Simulation summary

Task: estimate the PBE result for Ba2FeSnO6 [P4/mmm] (-2.25% uniaxial strain along [001], other dimensions held).
Answer: magnetic moment 0.4 μB/atom

Q: What does PBE give for Sc2InAlN4 [C2/m]?
A: The volume is 11 Å^3/atom.